Calculated properties

At the r2SCAN meta-GGA level, Mn3B2 (space group P4/mbm, tetragonal) shows an enthalpy of formation of -0.30 eV atom⁻¹. Measurements on GeSb2Te4 (R-3m) find a formation enthalpy of -79.14 kJ/mol, or -0.1172 eV/atom (layered tetradymite-like, 298 K, silver-saturated, extrapolated from 455-505 K, EMF of galvanic cells). At the r2SCAN+rVV10 level, hexagonal GeSb2Te4 (space group R-3m) shows an enthalpy of formation of -0.10 eV atom⁻¹. At the r2SCAN+rVV10 level, PbFCl-type calcium hydride bromide shows an enthalpy of formation of -1.55 eV atom⁻¹. At the r2SCAN meta-GGA level, Ag2InGaTe4 (space group I-4, tetragonal) shows an enthalpy of formation of -0.36 eV atom⁻¹. According to r2SCAN meta-GGA, Cr3GeN (space group P-421m, tetragonal) has an enthalpy of formation of -0.32 eV atom⁻¹. At the HSE06 hybrid DFT level, Cu2Sc2O5 (space group Pna21, orthorhombic) shows an enthalpy of formation of -2.37 eV atom⁻¹. At the r2SCAN meta-GGA level, ZrTi2N (space group C2/m) shows an enthalpy of formation of -1.02 eV atom⁻¹. At the r2SCAN meta-GGA level, K4BaNb5O15 (space group C2/m, monoclinic) shows an enthalpy of formation of -2.86 eV atom⁻¹. According to r2SCAN meta-GGA, Sr2CuCrO3S (space group P4/nmm, tetragonal) has an enthalpy of formation of -2.29 eV atom⁻¹. At the r2SCAN meta-GGA level, CaMgF4 (space group Cmc21, orthorhombic) shows an enthalpy of formation of -3.98 eV atom⁻¹. According to r2SCAN meta-GGA, AgGaSeS (space group Cc, monoclinic) has an enthalpy of formation of -0.58 eV atom⁻¹. According to r2SCAN meta-GGA, GaSiO3 (space group P-31m, trigonal) has an enthalpy of formation of -2.29 eV atom⁻¹. According to r2SCAN+rVV10, CuCd2GaTe4 (space group I-42m, tetragonal) has an enthalpy of formation of -0.39 eV atom⁻¹. At the r2SCAN meta-GGA level, SrAlH5 (space group Pbcm) shows an enthalpy of formation of -0.40 eV atom⁻¹. According to r2SCAN meta-GGA, LiZnBO3 (space group Cc) has an enthalpy of formation of -2.24 eV atom⁻¹. According to r2SCAN meta-GGA, Tc4Co11Ge5 (space group R-3m, rhombohedral) has an enthalpy of formation of 0.02 eV atom⁻¹.